Calculations on PbS2O7 [C2/c] with r2SCANh yield an E_form of -1.4 eV per atom. With r2SCAN, we obtain for RbAg3S2 [P-3m1] a crystallographic density D_x of 4.52 g/cm3, an energy above the convex hull of competing phases of 2 meV/atom and a cohesion energy of 3.04 eV per atom.